TiV3N4 (space group Pm-3m, cubic) | DFT (r2SCAN) (remark: has imaginary modes) | largest imaginary phonon frequency -163 cm-1 | highest lattice vibrational frequency 663 cm-1